* the reaction CHCHCCHCCH* → CHCCHCCH* + CH* on Ir(100): rev-vdW-DF2 TS bond distance of the cleaving C–C bond 2.05 Å, abs(ν_imag) at the TS, rigid slab 350 cm⁻¹, q_ads(TS), net Bader charge -0.91 e, change in forward activation energy on including zero-point energy -0.06 eV